Simulation summary

Q: What does RPBE//rev-vdW-DF2 give for Al(CH3CH(CH2)CH3)3 adsorbed on Al-terminated RuAl(100) precovered with 1.9 acac per nm² (1.61 nm² cell, acac: acetylacetonate) (remark: the same calculation in rev-vdW-DF2 missed its lab check on clean surfaces)?
A: The adsorption energy, with more negative values meaning stronger binding is 1.89 eV.

Task: estimate the r²SCAN on HSE06 geometries result for Hg on Ge's site in diamond-cubic Ge (space group Fd-3m) (at the measured lattice, charge 0, spin 1, about C3v symmetry, nucleus: Ge with 3 Ge at 2.43 Å and 1 Hg at 2.50 Å, 2.5 Å from the atom with the most spin) (remark: the ground state is unsure; probably depends on the cell's size; sensitive to the k-mesh).
Answer: local spin population from Voronoi analysis 0.004 electrons

Task: estimate the r²SCAN+rVV10 result for one CO2 molecule in borosilicate glass (BSG) with 4 B atoms per 15 Si atoms (Si₃₀B₈O₇₂ cell) (site of lowest insertion energy in one supercell, nearest atom of the unperturbed glass 2.85 Å from its center, tightest contact C–O 2.86 Å, thermal motion neglected) (remark: the glass is a bond-switching model).
Answer: maximum guest harmonic frequency in the frozen-host approximation 2410 cm^-1, 2nd highest harmonic vibrational wavenumber of the guest in the rigid glass 1350 cm^-1, guest harm. vib. freq. (3rd highest, glass fixed) 640 cm^-1, 4th highest harmonic frequency from the guest-only partial Hessian 630 cm^-1, 5th highest harmonic frequency from the guest-only partial Hessian 150 cm^-1 and 6th highest harmonic frequency from the guest-only partial Hessian 80 cm^-1

Task: estimate the ωB97M-V/C-PCM//B3LYP-D4 result for aqueous Si-N scission with H₃PO₄ as the etching species (SiF₃-NHCH₃ cluster for SiCN) (3 extra explicit H2O, [etchant] = 1 M, associative pathway) (remark: this method missed its lab check).
Answer: Gibbs free energy of association of the separated reactants into the reactant complex at 25 °C 32.0 kJ/mol, Gibbs free energy of the first intermediate (adduct) relative to the separated reactants at 25 °C 11.9 kJ/mol, ΔG‡ of TS2 (2 H transfers) measured from the separated reactants at 25 °C 23.0 kJ/mol, free energy of intermediate 2 (an adduct) with respect to the isolated reactants at 25 °C -47.5 kJ/mol, relative Gibbs energy of the third transition state (Si-O bond formation, 25 °C, separated reactants = 0) -28.9 kJ/mol and Int3 adduct free energy vs. free reactants (25 °C) -64.7 kJ/mol

Q: What does rev-vdW-DF2 give for an ordered monolayer of the alkyne C14H26 (Si-H* + R-C≡CH → Si-CH=CHR*, R = dodecyl) on Si(110), with one H on each top Si atom (3.19 molecules per nm², 2 per cell) (remark: this kind of calculation missed its lab check; such changes were mostly too negative)?
A: The coating-induced work function change Δφ from the vacuum level shift under flat-band conditions is -0.76 eV.

Q: What does r²SCAN give for t-phase HfO₂ (space group P42/nmc) with 6.25 cation% La and 6.25 cation% V (cell and ions relaxed to zero stress, single Hf₂₈La₂V₂O₆₄ SQS cell) (remark: not checked against measurements; the tetragonal cell is distorted, and is tetragonal only on average)?
A: The minimum pseudocubic lattice parameter is 5.093 Å, the b_pc (a_pc ≤ b_pc ≤ c_pc) is 5.115 Å and the longest pseudocubic axis is 5.244 Å.

Q: What does r²SCAN molecular dynamics give for one impact of a neutral 25 eV Ar atom on bare MgO(100) (incident along the normal, aimed at a point 0.1 Å from the highest atom, which is O, on a line that passes 0.09 Å from O at the top and 0.10 Å from Mg 2.1 Å below the top, slab at 0 K, depths below the host's highest atom, negative above it) (remark: the total energy wasn't well conserved; one trajectory, not a mean)?
A: The E_kin of the projectile at 1.2 fs is 25.03 eV, the E_kin of the projectile at 7.1 fs is 24.93 eV, the E_kin of the projectile at 13.1 fs is 23.76 eV, the E_kin of the projectile at 19.4 fs is 16.97 eV, the E_kin of the projectile at 22.4 fs is 11.74 eV and the E_kin of the projectile at 30 fs is 3.48 eV.

Task: estimate the r²SCAN ΔSCF on r²SCAN+rVV10 geometries result for a Cl atom (in Cl2HSi; bonded to Si, and to Ga of the surface) of reacted SiHCl3 (split into Cl2HSi (on Ga and N) and Cl (on Ga)) on pristine GaN (101̄0) facet (at a coverage of 1.01/nm²) (remark: not checked against measurements; other products may be lower).
Answer: Cl 2p3/2 core-level shift (CLS) from the line of Cl bound to Si in gas-phase SiHCl₃ -1.30 eV, initial-state contribution to the Cl 2p3/2 core-level shift relative to Cl bonded to Si in gas-phase SiHCl₃ 0.53 eV and final-state effect on the Cl 2p3/2 core-electron binding energy shift from Cl bonded to Si in gaseous SiHCl₃ -1.83 eV

Task: estimate the LC-ωPBE-D3(BJ)/SMD//B3LYP-D4 result for rupture of the Si–O linkage of Si(OSiH₃)(OH)₂-OH (a molecular model of SiO₂) in water on attack by HO₂⁻ (whose O–O linkage stays intact) (3 extra explicit H2O, [etchant] = 1 M, associative pathway) (remark: this method missed its lab check).
Answer: Gibbs free energy of association of the separated reactants into the reactant complex at 25 °C -16.2 kJ/mol, Gibbs free energy of the first transition state (Si-O bond formation) relative to the separated reactants at 25 °C 24.7 kJ/mol, relative Gibbs energy of the intermediate adduct (25 °C, separated reactants taken as zero) 9.4 kJ/mol, G_rel of transition state 2 (H transfer and Si–O bond rupture, 25 °C, zero at the isolated reactants) 60.8 kJ/mol and G(product complex) − G(separated reactants) at 25 °C 7.9 kJ/mol

Q: What does r²SCAN+rVV10 give for a C atom (in C12H10Co2O6; bonded to O, C and 2 Co) of reacted dicobalt hexacarbonyl tert-butylacetylene (rearranged) on Mo(110), with half a layer of O in threefold hollows (2×1) (coverage 0.55 per nm²) (remark: other products may be lower)?
A: The bonded C–O distance is 1.32 Å, the bond length d(C-C) is 1.43 Å, the smallest bond length d(C–Co) is 1.97 Å, the d_max(C–Co) is 2.19 Å and the perpendicular height above the outermost heavy atom of the adsorbate-free substrate is 1.5 Å.

Task: estimate the rev-vdW-DF2//r²SCAN+rVV10 result for the ligand transfer F* + SiBr4 → Br* + SiFBr3, which hands Br to a top Sc atom (originally bonded to 5 F) on ScF3(100) at its fivefold site (1.62 nm² cell) (remark: not checked against measurements).
Answer: energy of the lowest-energy bound state located relative to the separated reactants -1.02 eV and ΔE from the most strongly bound state found to the isolated products 0.62 eV

Q: What does harmonic transition-state theory on rev-vdW-DF2 give for the surface reaction Si₂H₆* → SiH₃SiH₂* + H* on nickel-terminated δ-Ni₂Si(100) (axes b < a < c) precovered with 5.7 chlorine atoms/nm² (1.05 nm² surface supercell) (remark: this method missed its lab check on clean surfaces' barriers; the layer rearranges into a higher form than its reference, and a lower one may exist; it may split as it lands; the barrier may be too high, as the path starts above the reactants' lowest state; the saddle has no imaginary mode on a rigid slab)?
A: The log10 k_f(200 °C) in s⁻¹ is 7.6, the log10 k_f(300 °C) in s⁻¹ is 8.4 and the log10 k_f(400 °C) in s⁻¹ is 8.9.